Calculated properties

* normal Si–Si bond carrying 2 additional H atoms close to the interface of SiO2 on Si(001), distance from interface 2 into the amorphous SiO2: 0.2 Å: TASK (remark: one site in one model; one charge is only metastable; the passivant doesn't stay bonded at the defect; the defect moves or rebonds away from this site; its depth differs with its charge; the same calculation in HSE06 missed its lab check) ε(+1/0) − E_VBM, Si -2.14 eV
* diamond-cubic germanium (space group Fd-3m), N–vacancy pair, at the measured lattice, charge -2, spin 1/2, about Cs symmetry, nucleus: Ge with 4 Ge at 2.45 to 2.47 Å, 4.28 Å from the atom with the most spin, mean of 2 alike: DFT-HSE06 (remark: probably depends on the cell's size; sensitive to the k-mesh; the isotropic part lacks core polarization) isotropic ⁷³Ge hyperfine constant -5.52 MHz, ⁷³Ge anisotropic hf coupling A_aniso (A∥ = A_iso + 2A_aniso) -1.25 MHz
* cubic Y2O3 (space group Ia-3), Ti on Y's site, on the Y site with 6 O neighbours at a mean 2.28 Å, net spin 1 μB at charge 0 and 2 μB at charge -1: DFT-r2SCAN (remark: from an extrapolated curve; such values missed their lab check) energy released on relaxing charge state -1 from the equilibrium geometry of charge state 0 to its own 0.87 eV, mean number of phonons emitted (Huang–Rhys factor) on relaxing in charge state -1 from the charge 0 geometry 16
* diffusion of the interstitial B along the Σ5 (310)[001] symmetric tilt grain boundary in fluorite CoSi2: DFT-PBEsol (remark: not checked against measurements; the defect's lowest form includes an antisite, and might come apart; some host atoms leave their sites in the lowest form) ΔE_seg (reference: same defect in bulk CoSi2, negative = segregation favored) -0.88 eV
* a shorted capacitor of tetragonal (P4mm) PbTiO3 (001) on SrO-ended SrRuO3(001) and under SrO-ended SrVO3(001), 17 cation planes thick, ending in TiO2, cubic perovskite SrRuO3 and cubic perovskite SrVO3 strained to fit the film, abrupt single-domain model, polarized away from the top interface, reached by spontaneous reversal from the opposite polarity: r²SCAN+rVV10 (remark: not checked against measurements; carriers spilled into the film in r2SCAN+rVV10, so barriers and fields reflect a pinned band edge, not the interface) polarization perpendicular to the film for the geometry of its central layers, taken at zero electric field 61.3 μC/cm², D (mid-film) 59.0 μC/cm²
* fluorinated In2O3(111) surface of the bixbyite phase at a F coverage of 3.4 nm⁻², reaction In(N2H4)* + N2H4(g) → In(N2H4)2* at a top In atom (originally bonded to 3 O and 3 F), 1.78 nm² supercell: HSE06-D3(BJ)//r²SCAN+rVV10 (remark: not checked against measurements; a state may be metastable) reaction energy for uptake of the ligand 0.30 eV
* gas-phase reaction Si(NMe2)3(Me-amd) → Si(NMe2)3 + Me-amd, Me-amd: N,N'-dimethylacetamidinato: a collision-limit estimate on CCSD(T)//PBE0-D3(BJ) (remark: not checked against measurements; the program warned about an electronic state) log10 k∞ (s⁻¹), upper bound, 200 °C -24.1, log10 k∞ (s⁻¹), upper bound, 300 °C -16.1, log10 k∞ (s⁻¹), upper bound, 400 °C -10.5
* (100) face of TiN with no adsorbed species, one impact of a neutral 25 eV Cl atom, along the normal, targeting a point 0.1 Å from the highest Ti, on a line 0.10 Å from Ti 0.2 Å under the top and 0.10 Å from N 2.2 Å under the top, slab at 0 K, depths under the host's highest atom (negative = above): r²SCAN molecular dynamics (remark: one trajectory, not a mean) PE gain (t = 0.7 fs) -2.80 eV, PE gain (t = 5.8 fs) -3.44 eV, PE gain (t = 10.9 fs) -3.55 eV, PE gain (t = 16.2 fs) 4.74 eV, PE gain (t = 20.3 fs) 16.46 eV, PE gain (t = 31.9 fs) 7.36 eV
* freestanding (100)-oriented Hf0.5Zr0.5O2 thin film 6 cation layers thick, cut from the ferroelectric orthorhombic Pca2_1 phase, polarization on c, alternating Hf and Zr layers, (1×2) cell, bare surfaces, 2 Sc-for-Hf substitution and 1 O vacancy per 51 Å² cell, dopants in the middle layers: PBEsol on r²SCAN+rVV10 geometries (remark: not checked against measurements; the doped film is only metastable; includes a rearrangement of a face; its sign can depend on which middle layer the dopants took) Δ(ΔE_vac) on doping (higher minus lower vacuum-level face of the undoped film) -0.22 eV
* hexagonal La2O3(0001) hydroxylated to 10.0 OH groups/nm², C atom (in C4H13N2OZr; bonded to 3 H and N; one of 4 alike) of the adsorbed product of the step O-Zr(NMe2)3* + H2O → O-Zr(NMe2)2(OH)* + HNMe2 (earlier: Zr(NMe2)4 binds at O-H and loses NMe2 as HNMe2), adsorbed at a surface density of 0.83 × 10¹⁴ per cm²: PBEsol ΔSCF on r²SCAN+rVV10 geometries (remark: not checked against measurements; one of several forms of this termination; the surface is metastable, as it has a lower form; the product may have lower forms; a little less sure, as it converged slowly) ΔEB(C 1s) referenced to the mean of 8 C atoms bonded to 3 H and N in gas-phase TDMAZ -1.74 eV
* MoCl4(g) + 8 SiH2I2(g) → MoSi2(s) + 4 SiI4(g) + 2 SiCl2(g) + 8 H2(g): r²SCAN+rVV10//rev-vdW-DF2 (remark: this method missed its lab check, putting depositions too far uphill) reaction energy from total electronic energies -0.63 eV, free energy of reaction, ΔGr, at 200 °C and a partial pressure of 1 bar for each gas -2.89 eV, free energy of reaction, ΔGr, at 300 °C and a partial pressure of 1 bar for each gas -3.29 eV, free energy of reaction, ΔGr, at 400 °C and a partial pressure of 1 bar for each gas -3.71 eV
* AlSb (space group F-43m) doped with C to 1.1×10²¹ cm⁻³ (6.25% substitution of Al), periodic doping, neutral charge state, lattice vectors held at pristine r2SCAN+rVV10 values, SOC off: LAK on r²SCAN geometries (remark: not checked against measurements) C contribution to the conduction band minimum 5.5 %, exchange splitting of the conduction band minimum (minority minus majority spin) 0.054 eV
* gaseous GeCl4(py), name: tetrachloro(pyridine)germanium: binary-encounter-Bethe (BEB) theory on G0W0 levels//ωB97X-D3(BJ) (remark: not checked against measurements) electron collisional ionisation rate coefficient in a Maxwellian plasma with kT_e = 2 eV 6.2e-16 m³/s, electron collisional ionisation rate coefficient in a Maxwellian plasma with kT_e = 3 eV 5.7e-15 m³/s, electron collisional ionisation rate coefficient in a Maxwellian plasma with kT_e = 5 eV 4e-14 m³/s, electron collisional ionisation rate coefficient in a Maxwellian plasma with kT_e = 10 eV 2.1e-13 m³/s
* amorphous In-Ga mixed oxide with a molar In-to-Ga ratio of 1:1, O atom (bonded to 2 In and 1 Ga at 1.88 to 2.15 Å), no defects, quench #6: DFT-r2SCAN (remark: such values missed their lab check; a learned potential made the glass) C_Q(¹⁷O) 4.47 MHz, quadrupole asymmetry parameter η 0.64
* oxygen vacancy near the interface between nitrided SiO2 and the polar faces of 4H-SiC, 2.3 Å into the amorphous SiO2 from interface 1, the Si face, (0001), of 4H-SiC against nitrided SiO2, total charge +1, reaction: Si-H-Si → Si-Si + H on a nearby anion: DFT-r2SCAN (remark: one path at one site in one model; a higher saddle may be missing; the products have a lower arrangement; only H's modes are counted; not checked against measurements) ZPE correction to the forward barrier (H) -0.066 eV, change in forward barrier height due to zero-point energy, deuterated -0.047 eV, ZPE(transition state) − ZPE(final state) for hydrogen -0.131 eV, zero-point shift of the backward barrier, ²H -0.092 eV, zero-point energy of the products minus that of the reactants, with hydrogen 0.065 eV, reaction-energy shift from zero-point motion for ²H 0.046 eV
* α-cristobalite SiO2(101) with 4.9 single silanols per nm², band of the antisymmetric Si-C stretch of CH3 bonded to Si (mixed with the rock of CH3 bonded to Si; one mode per cell) at the reacting site before the step O-SiMe3* + ZnEt2 → O-ZnEt* + SiMe3Et (earlier: SiMe3(NMe2) binds at O-H and loses NMe2 as HNMe2), 1.6 nm² cell: r²SCAN+rVV10 (remark: such values missed their lab check in r2SCAN+rVV10; less sure, as it couples to atoms that were held) harmonic frequency 694 cm^-1, vibrational wavenumber in the harmonic approximation with hydrogen exchanged for deuterium 558 cm^-1
* Zr(NEtMe)4 adsorbed on hydroxylated β-Ga2O3(010), with 5.8 terminal OH and 5.8 bridging OH per nm², non-dissociative adsorption, θ = 0.49 nm⁻²: r²SCAN+rVV10 (remark: not checked against measurements; at best metastable, as a reacted form is lower in r2SCAN+rVV10) adsorption energy, negative when adsorption is favourable -1.66 eV
* β-silicon nitride, Ge replacing Si paired with C replacing Si, total magnetization (μB): 1 for q = +1, 0 for q = 0, metastable minimum for q = 0: HISS + one-dimensional multiphonon theory with HSE06 coupling (remark: one vibration describes it poorly; from an extrapolated curve; such values missed their lab check badly, and real capture can be far faster) direct multiphonon-emission cross section for valence-band hole capture at 300 K, q = 0 2.1e-16 cm²
* t-Hf0.5Zr0.5O2 (101) slab in vacuum (P42/nmc, 6 cation layers), Miller indices referred to a 3.6 × 3.6 × 5.2 Å cell, Hf and Zr alternating plane by plane, unpassivated, 1 Ba on Hf sites and 1 O vacancy per 45 Å² surface cell, dopants in the central layers: one-shot HSE06 on r²SCAN+rVV10 orbitals and geometries (remark: not checked against measurements; includes the doped film's leaving its phase) Ba solution energy with rock-salt BaO as the Ba source and monoclinic HfO2 as the sink -0.226 eV per Ba
* gas-phase reaction TaMe5 + NH3 → TaMe4(NH2) + CH4: transition-state theory on ωB97M(2)//PBE0-D3(BJ) (remark: not checked against measurements; the barrier from the reactants' complex may be much higher) log10 of the effective first-order rate constant in s⁻¹ for 100 Pa of coreactant at 200 °C -2.5, log10 of the effective first-order rate constant in s⁻¹ for 100 Pa of coreactant at 300 °C -1.7, log10 of the effective first-order rate constant in s⁻¹ for 100 Pa of coreactant at 400 °C -1.1
* dissociation of adsorbed CH2N into adsorbed HCN and H on the Al/Ru-terminated RuAl(110) surface: optB88-vdW//rev-vdW-DF2 (remark: not checked against measurements) ΔE of reaction with adsorbates at infinite separation -0.18 eV
* low-density a-InGaZnO4 model with ρ = 5.53 g·cm⁻³, In atom (with a share of the trapped electrons; neighbours O at 2.14, 2.21, 2.22 and 2.36 Å; H at 1.96 Å; nearest metal Zn at 2.80 Å; 1.93 Å from the defect) at an O vacancy with one H 2.2 Å away (charge -1; as H on metal; the missing O was bonded to 2 In and 1 Ga; the metals nearest to the vacant site are In at 1.4 Å, In at 1.9 Å, Ga at 2.9 Å, Zn at 3.0 Å and Ga at 3.1 Å): HSE06 on r²SCAN geometries (remark: such values missed their lab check, which had only other elements; a learned potential made the glass; it may ionize in a larger cell; metals trap two of the electrons, and in HSE06 such forms are almost never as stable as charge +1) ¹¹⁵In quadrupolar coupling constant C_Q 151 MHz, quadrupole asymmetry parameter η 0.54
* reaction of adsorbed RhCl(CO)2 with adsorbed O to give adsorbed RhCl(CO) and adsorbed CO2 on Rh(211) pre-covered with 7.5 O atoms per nm², supercell area of 1.07 nm²: RPBE//rev-vdW-DF2 (remark: the barrier may be too high, as the path starts above the reactants' lowest state; the layer rearranges into a higher form than its reference, and a lower one may exist; the clean surface's value is doubtful; the barrier may be too low, as DFT didn't follow the whole path; it binds differently on the clean surface) difference in gas-referenced transition-state energy between the covered and clean surfaces (covered − clean) 3.37 eV
* GaF3(01-12) slab with one more GaF3 unit, ligand transfer F* + SiCl4 → Cl* + SiFCl3, which hands Cl to the added Ga atom (originally bonded to 6 F), 2.01 nm² supercell: transition-state theory on rev-vdW-DF2//r²SCAN+rVV10 (remark: r2SCAN+rVV10 missed its lab check on barriers; the barrier may be largely the molecule's release from another site) log10 r (r in s⁻¹ per free site) from the gas phase at 1 Torr, 150 °C -1.6, log10 r (r in s⁻¹ per free site) from the gas phase at 1 Torr, 250 °C -1.1, log10 r (r in s⁻¹ per free site) from the gas phase at 1 Torr, 350 °C -0.7, log10 of the rate constant (s⁻¹) from the adsorbed state at 150 °C 4.5, log10 of the rate constant (s⁻¹) from the adsorbed state at 250 °C 6.1, log10 of the rate constant (s⁻¹) from the adsorbed state at 350 °C 7.1
* a-InGaZnO (In:Ga:Zn = 3:1:1), Zn atom (bonded to 4 O at 1.97 to 2.05 Å), no defects, quench #5: HSE06 on r²SCAN geometries (remark: such values missed their lab check; a learned potential made the glass) ⁶⁷Zn quadrupolar coupling constant C_Q 15.6 MHz
* MoO2Br2(a) → MoO2Br(a) + Br(a) on the Mo(321) surface with a preadsorbed oxygen density of 10.8 atoms/nm², supercell area of 1.11 nm²: RPBE//rev-vdW-DF2 (remark: the layer rearranges into a higher form than its reference, and a lower one may exist) forward barrier Ea,fwd, referenced to the adsorbed reactant 0.38 eV, apparent activation energy relative to the gas-phase reactant -0.68 eV
* palladium substituted for one aluminum atom 2.7 Å beneath the aluminum-terminated (110) surface of gamma TiAl, Miller indices refer to the four-atom cell: rev-vdW-DF2 (remark: this method missed its lab check on pure metals) substitution energy E_sub (Pd on the Al site, elemental solid reference states) -0.44 eV, segregation energy relative to the equivalent site 5.5 Å below the surface (negative if this site is favored) -0.09 eV
* amorphous In-Ga-Zn oxide (In:Ga:Zn = 1:2:1), H atom (of a hydroxyl; nearest O at 0.975 and 2.15 Å; its O has Ga at 1.89 Å (which has 4 O), In at 2.23 Å (6 O)) at interstitial H (charge +1; as a hydroxyl; nearest metals Ga at 2.5 Å, In at 2.7 Å, In at 3.0 Å, Zn at 3.0 Å and Ga at 3.1 Å): LAK on r²SCAN geometries (remark: such values missed their lab check, which had only other elements; a learned potential made the glass) ²H NMR quadrupolar coupling parameter C_Q 0.267 MHz, quadrupole asymmetry parameter η 0.09
* (CH3)2NNH2 adsorbed on Ru(0001) precovered with 5.9 CH3 per nm², 1.02 nm² cell: rev-vdW-DF2 (remark: this method missed its lab check on clean surfaces) surface binding energy of the adsorbate, Eb (negative if bound) -0.92 eV, coverage-induced change in adsorption energy from the clean surface (positive if weaker) 0.88 eV
* gaseous LaCl2(SH), name: dichloro(sulfanyl)lanthanum: binary-encounter-Bethe (BEB) theory on G0W0 levels//ωB97X-D3(BJ) (remark: not checked against measurements) total electron-impact ionization cross section at 70 eV 17.0 Å², total electron-impact ionization cross section at 100 eV 16.0 Å², total electron-impact ionization cross section at 200 eV 12.0 Å², total electron-impact ionization cross section at 500 eV 6.77 Å², total electron-impact ionization cross section at 1000 eV 4.03 Å²
* aqueous oxidation of the Si-H bond of Si-H at a corner of a ten-atom cage cut from silicon and capped with H, as on a (111) face (a cluster model of silicon) by peracetic acid with HF, 3 additional explicit water molecules, 1 M preassociated etchant, single-step oxidation: LC-ωPBE-D3(BJ)/SMD//B3LYP-D4 (remark: this method missed its lab check; the change with temperature is unreliable) log10(k_Eyring/s⁻¹) per bond at 80 °C with 1 mol/L pre-associated etchant -11.4
* O vacancy with 2 added F atoms near the amorphous La2O3/amorphous SiO2 interface, distance from interface 1 into the amorphous La2O3: 0.5 Å: DFT-HSE06 (remark: one site in one model; a nearby site is lower; a lower state of another sort isn't counted; a lower structure may be missing; not checked against measurements) energy gained by binding 2 separate interstitial F atoms from 4.8 Å into a-SiO2 (positive if bound), EF at the top of the a-La2O3 valence band 6.62 eV